Calculated properties

Task: estimate the HSE06 ΔSCF on r2SCAN+rVV10 geometries result for a surface Hf atom (bonded to 6 O, and to Br of the adsorbate; 1.8 Å below the adsorbate-free surface's top heavy atom; one of 3 alike) beside reacted HfBr4 (split into Br3Hf (on Hf and O) and Br (on Hf)) on hydroxylated monoclinic HfO2(-111), with 2.3 terminal OH and 2.3 bridging OH per nm² (coverage 0.76 per nm²) (remark: its lab check passed, but had no case like this; its calibration, in a metal, may not carry over; other products may be lower; less sure for a transition metal in a compound).
Answer: core-level Hf 4f7/2 binding energy (from the vacuum level of the adsorbate-free surface, calibrated to one measured line) 21.46 eV